PBE predicts that an atomically thin sheet of HfPtSe2Te2 (remark: doubtful: the cells may differ in a second way, such as a distortion that only some of them made, so their differences needn't come from the stated change) has an ionization potential (IP) of 4.5 eV. HSE06@PBE gives the (001) surface of rock-salt MgSe in Fm-3m (13.6 Å film) an ionization potential (IP) of 5.8 eV.